Relaxed structures from a DFT study of Si on C's site near the interface of Al2O3 on 4H-SiC(0001)

They can include metastable forms and reference structures, such as a clean host or a free molecule. Learned potentials proposed many of the starting structures, and made any amorphous part.

A periodic cell (Al100C149H8O162Si151, charge -1, net moment 1 μB), relaxed in HSE06:
570
Lattice="10.6706 11.0892 0 -11.5242 11.0892 0 0.2194 0.2714 24.2736" pbc="T T T"
Si 3.469 7.404 -0.001
C 7.738 11.862 0.114
C -0.792 3.061 0.215
C -3.805 3.722 0.22
C -4.616 6.643 0.228
C 0.349 8.215 0.183
C -5.509 9.615 0.185
C 5.594 9.589 0.211
C 2.6 10.359 0.213
C -3.342 11.872 0.166
C -1.187 14.179 0.231
C -4.186 14.802 0.249
C -7.201 15.426 0.196
C 3.852 15.518 0.185
C -4.927 17.7 0.197
C 0.012 19.309 0.208
C 0.052 0.076 0.292
C -7.674 7.514 0.284
C -2.463 8.903 0.277
C -8.507 10.478 0.283
C -0.425 11.206 0.281
C -6.335 12.56 0.333
C 4.738 12.572 0.299
C 1.784 13.409 0.337
C -2.851 19.995 0.269
C 2.22 2.326 0.359
C 1.257 5.18 0.383
C -1.657 5.955 0.436
C 0.883 16.323 0.374
C -2.011 17.058 0.445
Si -2.509 2.497 0.784
Si 4.961 5.997 0.805
Si -6.365 6.182 0.767
Si -4.223 8.387 0.812
Si 6.91 8.373 0.804
Si 0.877 9.911 0.816
Si -5.022 11.329 0.818
Si 6.06 11.341 0.809
Si -2.895 13.584 0.816
Si 5.161 14.328 0.842
Si 0.457 1.829 0.867
Si -3.388 5.425 0.907
Si 1.489 6.98 0.904
Si -7.175 9.204 0.903
Si -10.22 9.896 0.895
Si -2.109 10.666 0.904
Si 8.994 10.669 0.861
Si 3.027 12.076 0.875
Si 0.03 12.928 0.88
Si -5.878 14.284 0.867
Si -3.718 16.5 0.907
Si 1.274 18.105 0.875
Si 2.647 4.03 1.006
Si -1.247 7.695 0.988
Si 3.941 9.415 1.022
Si -8.028 12.15 0.99
Si 2.211 15.119 0.997
Si -1.598 18.787 0.99
Si -0.43 4.698 1.065
Si -0.788 15.818 1.069
C -2.505 2.504 2.723
C -6.368 6.213 2.709
C 4.769 6.186 2.722
C -4.205 8.421 2.731
C 6.913 8.414 2.724
C 0.884 9.917 2.744
C -5.056 11.367 2.743
C 6.037 11.369 2.731
C -2.912 13.594 2.748
C 5.166 14.337 2.749
C 0.489 1.792 2.77
C 2.62 4.01 2.849
C -3.377 5.452 2.794
C 1.733 6.956 2.784
C -1.226 7.686 2.848
C -7.209 9.196 2.783
C 3.9 9.178 2.84
C -10.181 9.918 2.786
C -2.092 10.645 2.793
C 9.02 10.658 2.761
C -8.052 12.14 2.835
C 3.035 12.118 2.773
C 0.065 12.884 2.782
C -5.908 14.332 2.771
C 2.187 15.098 2.845
C -3.773 16.542 2.799
C 1.321 18.05 2.784
C -0.389 4.722 2.893
C -0.796 15.82 2.9
C -1.638 18.788 2.85
Si -1.231 1.291 3.392
Si -2.114 4.215 3.436
Si -5.092 4.978 3.386
Si 3.053 5.742 3.403
Si -2.95 7.186 3.412
Si -5.921 7.934 3.366
Si 5.204 7.921 3.372
Si -8.91 8.682 3.417
Si 2.163 8.693 3.404
Si -0.807 9.425 3.419
Si -3.792 10.142 3.398
Si 7.316 10.146 3.38
Si -6.754 10.899 3.42
Si 4.336 10.917 3.428
Si -9.768 11.639 3.42
Si 1.326 11.631 3.397
Si -1.65 12.372 3.405
Si -4.619 13.092 3.382
Si 6.46 13.103 3.364
Si 3.474 13.846 3.412
Si -7.605 13.864 3.443
Si -2.513 15.305 3.446
Si -5.478 16.052 3.412
Si 2.615 16.834 3.413
Si -3.352 18.276 3.416
Si -1.224 20.522 3.422
Si 0.909 3.495 3.459
Si 0.04 6.46 3.475
Si 0.486 14.584 3.467
Si -0.363 17.559 3.469
C -1.228 1.293 5.294
C 0.912 3.498 5.335
C -2.096 4.232 5.32
C 3.047 5.736 5.299
C 0.052 6.458 5.343
C -2.944 7.196 5.304
C -5.926 7.936 5.276
C 5.182 7.932 5.278
C -8.91 8.678 5.311
C 2.18 8.678 5.299
C -0.801 9.424 5.309
C -3.793 10.147 5.295
C 7.309 10.15 5.281
C -6.773 10.897 5.307
C 4.324 10.902 5.308
C -9.766 11.637 5.309
C 1.332 11.631 5.296
C -1.652 12.377 5.305
C -4.637 13.104 5.288
C 6.454 13.108 5.274
C 3.47 13.85 5.305
C -7.619 13.859 5.324
C 0.485 14.587 5.342
C -2.512 15.322 5.331
C -5.494 16.07 5.303
C 5.587 16.073 5.286
C 2.614 16.82 5.309
C -0.369 17.553 5.345
C -3.362 18.288 5.308
C -1.226 20.52 5.31
Si 0.479 1.773 5.938
Si 2.622 4.005 5.935
Si -0.382 4.728 5.945
Si -3.376 5.473 5.924
Si 4.755 6.217 5.927
Si 1.763 6.956 5.94
Si -1.237 7.7 5.931
Si -4.225 8.428 5.924
Si 6.881 8.43 5.923
Si -7.201 9.17 5.927
Si 3.896 9.168 5.915
Si 0.905 9.91 5.929
Si -2.087 10.651 5.922
Si 9.012 10.656 5.92
Si -5.066 11.381 5.922
Si 6.033 11.385 5.915
Si -8.055 12.129 5.929
Si 3.036 12.129 5.924
Si 0.055 12.86 5.937
Si -2.94 13.599 5.936
Si 8.15 13.6 5.927
Si -5.906 14.345 5.928
Si 5.18 14.346 5.913
Si 2.194 15.089 5.935
Si -3.788 16.564 5.936
Si 4.32 17.308 5.925
Si 1.338 18.045 5.949
Si -1.656 18.791 5.935
Si 0.482 20.999 5.935
Si -0.801 15.822 5.953
C 0.481 1.773 7.82
C 2.618 4.002 7.82
C -0.38 4.731 7.825
C -3.364 5.482 7.805
C 4.75 6.221 7.815
C 1.762 6.947 7.823
C -1.234 7.703 7.805
C -4.226 8.431 7.81
C 6.873 8.435 7.81
C -7.207 9.173 7.821
C 3.89 9.172 7.811
C 0.91 9.903 7.812
C -2.09 10.656 7.806
C 9.007 10.658 7.806
C -5.077 11.382 7.805
C 6.02 11.383 7.799
C -8.058 12.132 7.81
C 3.037 12.132 7.807
C 0.057 12.862 7.822
C -2.949 13.605 7.823
C 8.144 13.603 7.815
C -5.908 14.355 7.813
C 5.184 14.355 7.803
C 2.191 15.089 7.823
C -0.804 15.823 7.834
C -3.785 16.574 7.815
C 4.322 17.31 7.815
C 1.334 18.037 7.834
C -1.658 18.795 7.812
C 0.483 20.991 7.819
Si -0.815 2.998 8.435
Si -1.659 5.983 8.442
Si 0.475 8.176 8.446
Si -2.521 8.93 8.439
Si 8.578 8.932 8.444
Si 2.611 10.412 8.449
Si -0.374 11.13 8.434
Si -3.382 11.876 8.442
Si 7.713 11.876 8.441
Si -6.346 12.627 8.426
Si 4.749 12.627 8.421
Si -9.331 13.364 8.445
Si 1.766 13.364 8.448
Si -1.238 14.089 8.442
Si -7.194 15.583 8.44
Si 3.901 15.583 8.439
Si -0.801 22.219 8.438
Si 1.33 5.223 8.457
Si -4.638 6.706 8.455
Si 3.466 7.449 8.452
Si -5.5 9.66 8.461
Si 5.596 9.662 8.458
Si -8.486 10.412 8.454
Si -4.208 14.866 8.464
Si 6.885 14.863 8.454
Si 0.905 16.311 8.465
Si -2.083 17.077 8.454
Si -5.063 17.798 8.458
Si 3.039 18.538 8.458
Si 0.048 19.265 8.458
C -0.829 2.986 10.311
C -1.642 6.002 10.311
C -4.633 6.704 10.338
C 3.454 7.448 10.348
C 0.483 8.165 10.336
C -2.526 8.94 10.313
C 8.569 8.942 10.32
C -0.371 11.119 10.314
C -3.407 11.872 10.334
C 7.688 11.872 10.334
C -6.348 12.644 10.293
C 4.747 12.644 10.292
C -1.255 14.077 10.322
C -7.197 15.58 10.332
C 3.901 15.579 10.332
C -2.071 17.097 10.324
C -5.062 17.797 10.34
C -0.799 22.206 10.322
C 1.326 5.207 10.36
C -5.512 9.655 10.363
C 5.581 9.659 10.363
C -8.489 10.427 10.354
C 2.608 10.428 10.352
C -9.328 13.372 10.352
C 1.77 13.372 10.356
C -4.201 14.892 10.378
C 6.894 14.888 10.37
C 0.898 16.296 10.371
C 3.028 18.535 10.354
C 0.052 19.253 10.352
Si 0.473 1.764 10.898
Si 2.625 4.007 10.942
Si -0.412 4.725 10.935
Si 4.761 6.223 10.941
Si 0.905 9.884 10.944
Si -2.1 10.658 10.906
Si 8.994 10.659 10.913
Si 0.046 12.852 10.901
Si -2.972 13.592 10.903
Si 8.126 13.592 10.896
Si -5.903 14.358 10.921
Si 5.193 14.357 10.918
Si 2.198 15.095 10.947
Si -0.843 15.818 10.95
Si 4.336 17.31 10.941
Si -3.311 5.546 11.031
Si 1.751 6.923 10.962
Si -1.24 7.725 10.952
Si -4.223 8.423 10.994
Si 6.869 8.427 10.997
Si -7.22 9.17 10.957
Si 3.874 9.171 10.957
Si -5.121 11.386 10.974
Si 5.972 11.388 10.978
Si -8.036 12.158 10.952
Si 3.061 12.159 10.958
Si -3.742 16.641 11.044
Si 1.324 18.012 10.971
Si -1.674 18.819 10.975
Si 0.48 20.971 10.957
H 0.496 1.726 12.373
H 4.729 6.196 12.43
H 0.073 12.804 12.375
H 4.307 17.281 12.432
O -0.529 4.655 12.516
O -2.019 10.741 12.538
O 9.059 10.742 12.545
O -0.973 15.76 12.53
O 2.777 4.026 12.619
O 1.836 6.88 12.621
O -1.346 7.902 12.601
O -4.182 8.287 12.59
O 6.895 8.302 12.593
O -7.339 9.268 12.604
O 3.748 9.267 12.607
O 0.885 9.688 12.584
O -5.348 11.444 12.6
O 5.742 11.452 12.607
O -7.894 12.253 12.624
O 3.202 12.256 12.632
O -3.096 13.519 12.561
O 8.009 13.526 12.555
O -5.918 14.287 12.59
O 5.181 14.285 12.59
O 2.353 15.118 12.625
O 1.408 17.966 12.633
O -1.795 19.004 12.627
O 0.467 20.772 12.597
O -3.096 5.718 12.658
O -3.541 16.823 12.669
Al -2.977 7.432 13.548
Al -6.848 10.84 13.468
Al 4.238 10.844 13.486
Al -7.514 14.003 13.548
Al 3.59 14.015 13.557
Al -3.445 18.54 13.582
Al -1.737 4.103 13.662
Al 2.02 8.498 13.667
Al -0.922 9.442 13.678
Al 6.469 13.448 13.742
Al -2.18 15.21 13.685
Al 1.573 19.599 13.676
Al -1.388 20.523 13.719
Al -1.967 12.144 13.751
Al 9.124 12.138 13.754
Al -4.622 13.453 13.751
Al 2.548 5.431 13.93
Al 2.128 16.542 13.924
O -0.78 2.619 14.146
O -1.206 13.72 14.136
O -0.62 11.128 14.405
O 10.474 11.124 14.401
O -3.366 3.777 14.561
O -2.381 8.895 14.604
O -8.39 10.163 14.578
O 2.712 10.162 14.589
O -3.574 12.117 14.603
O 7.516 12.133 14.605
O -6.4 13.04 14.618
O 4.689 13.058 14.644
O -3.801 14.878 14.574
O -2.857 20.003 14.643
O 3.916 4.394 14.723
O 2.875 7.09 14.717
O 3.5 15.511 14.72
O 2.461 18.214 14.714
O 0.484 8.771 14.751
O 0.029 19.852 14.781
O 1.255 4.553 14.943
Al -10.009 11.074 14.867
Al 1.092 11.069 14.869
O -9.498 12.784 14.86
O 1.575 12.79 14.883
O 0.827 15.691 14.941
O -1.336 5.231 15.049
Al 0.7 2.807 15.058
O -5.941 10.453 15.108
O 5.139 10.491 15.136
Al 0.268 13.936 15.06
O -1.786 16.326 15.073
O -3.474 6.823 15.235
O -3.952 17.936 15.254
Al -3.166 5.131 15.698
Al -3.657 16.251 15.735
Al -4.42 11.176 15.785
Al 6.656 11.223 15.796
Al 0.143 5.498 15.969
Al -7.275 9.652 16.047
Al -0.304 16.637 15.954
Al 3.821 9.641 16.079
Al -2.931 8.376 16.208
Al -6.808 12.497 16.229
Al 4.275 12.509 16.269
Al -3.443 19.508 16.273
Al -7.109 15.5 16.414
Al 3.995 15.512 16.413
Al 2.86 7.188 16.483
Al 2.444 18.31 16.468
O -0.122 2.384 16.645
O 0.992 6.892 16.6
Al 0.415 8.622 16.57
O -10.506 10.709 16.61
O 0.566 10.663 16.61
O -0.555 13.575 16.641
Al -0.065 19.743 16.616
O -5.33 15.459 16.705
O 5.787 15.481 16.739
O 0.577 18.005 16.653
O 4.517 8.045 16.799
O -8.791 8.917 16.814
O 2.3 8.91 16.843
O -6.552 8.076 16.852
O -3.704 9.998 16.881
O 7.358 10.086 16.916
O -5.163 12.452 16.871
O 5.94 12.518 16.896
O 3.44 11.147 17.019
O -7.639 11.152 16.984
O -1.357 8.42 17.109
O -7.479 13.88 17.149
O 3.569 13.908 17.136
O 2.833 16.692 17.23
O -1.837 19.607 17.154
O -2.255 4.997 17.292
O 3.238 5.543 17.258
O -2.756 16.251 17.322
Al -0.242 12.056 17.467
Al 0.258 0.954 17.595
O 0.331 4.709 17.621
Al -4.722 14.03 17.642
O -0.174 15.896 17.609
Al -1.055 3.548 17.746
O -3.783 7.443 17.729
Al 6.427 14.064 17.698
Al -1.609 14.768 17.688
O 7.179 7.556 17.786
Al -9.157 10.462 17.839
Al 1.901 10.481 17.87
O -3.052 13.727 17.921
O 8.106 13.699 18.084
Al -5.437 7.84 18.223
O 1.35 12.222 18.33
Al 1.373 16.444 18.315
Al 1.87 5.164 18.413
Al -2.532 6.355 18.353
Al 5.391 7.829 18.368
O -1.569 11.411 18.386
O -9.651 12.185 18.402
Al -2.991 17.645 18.405
O 0.61 8.963 18.623
O 9.692 11.244 18.582
Al -8.22 13.206 18.609
Al 2.718 13.305 18.569
O 0.159 20.234 18.628
Al 7.062 10.35 18.7
Al -3.777 10.352 18.688
Al -1.121 8.779 18.901
O -5.399 9.511 18.943
O 5.479 9.628 18.919
Al -1.646 20.224 18.979
O 1.827 14.806 19.085
O 2.374 3.554 19.211
O -0.467 2.629 19.255
O -8.294 9.969 19.268
O -1.141 14.016 19.262
O -5.297 14.494 19.349
O 5.697 14.575 19.338
O -1.278 7.054 19.362
O 2.591 10.063 19.419
Al 8.708 12.552 19.416
Al -2.377 12.659 19.369
O -1.745 18.401 19.415
O 5.501 6.271 19.488
O -5.749 6.513 19.535
O -4.129 11.928 19.546
O -6.888 12.276 19.491
O 4.048 12.346 19.505
O 3.73 7.896 19.63
O -2.667 9.346 19.628
O 8.175 9.39 19.633
O 6.915 11.956 19.562
O 1.271 17.666 19.642
O 1.662 6.378 19.703
Al -6.703 10.472 19.671
O -3.035 5.443 19.77
Al 1.976 8.346 19.754
Al 4.198 10.523 19.759
O -3.298 16.578 19.809
Al 1.375 19.594 19.837
Al -4.702 5.125 19.971
Al 0.368 14.31 19.986
Al -4.935 16.106 19.983
Al 1.009 2.864 20.142
Al -5.487 13.082 20.442
Al 5.42 13.18 20.436
O -7.728 8.178 20.669
Al 4.442 6.886 20.836
Al -1.732 6.215 20.918
O 0.832 12.977 20.938
Al -2.039 17.423 20.928
O -1.341 20.809 21.002
Al -6.667 6.951 21.092
O -1.816 12.162 21.085
O -10.013 12.487 21.077
O 0.14 15.582 21.13
O 0.678 4.193 21.224
O -0.634 9.645 21.172
O 9.14 12.238 21.228
Al 1.466 5.877 21.441
Al 8.46 9.208 21.427
O -6.54 10.358 21.447
Al 1.082 17.074 21.429
Al -2.429 9.231 21.456
O 4.351 10.434 21.54
Al -0.107 11.445 21.535
Al 10.708 11.378 21.505
O 3.923 13.801 21.525
O 0.963 20.331 21.508
O -2.83 7.411 21.635
O 1.701 8.505 21.561
O -7.066 13.666 21.608
O 2.975 16.643 21.617
O 3.436 5.584 21.655
O -0.186 6.739 21.748
O 5.756 7.804 21.712
O -0.472 18.081 21.739
O -3.219 18.504 21.715
O -4.688 5.17 21.802
Al 2.363 12.79 21.815
O -4.201 13.402 21.798
O 6.693 13.422 21.802
O -5.029 16.16 21.814
O -5.368 7.916 21.891
O -1.905 4.65 22.013
O 7.135 10.312 21.987
O -3.735 10.369 21.965
O 1.756 11.151 21.952
Al -8.044 9.377 22.072
Al -8.506 12.564 22.13
O -2.265 15.842 22.092
Al 0.056 8.43 22.438
Al 2.769 9.833 22.441
Al -3.041 12.014 22.394
Al 7.734 11.986 22.361
Al -3.497 3.941 22.527
Al 5.558 9.487 22.483
Al -5.268 9.647 22.48
Al -4.621 17.837 22.51
Al -0.442 19.753 22.508
Al -4.194 6.822 22.564
Al -3.809 15.012 22.559
Al -7.528 15.187 22.594
Al 3.485 15.227 22.623
Al -0.289 4.247 22.736
Al -0.66 15.369 22.747
O 3.799 8.402 22.835
O -8.3 11.001 23.063
O -2.199 20.274 23.145
O 2.637 2.846 23.186
O -7.605 8.06 23.152
O -1.781 9.042 23.182
O -11.122 11.36 23.155
O -0.568 11.648 23.192
O 2.168 13.945 23.167
O 0.813 16.401 23.233
O 1.206 5.286 23.252
H -6.132 12.847 23.513
H 4.947 12.842 23.478
H -1.387 6.282 23.622
H -1.757 17.388 23.632
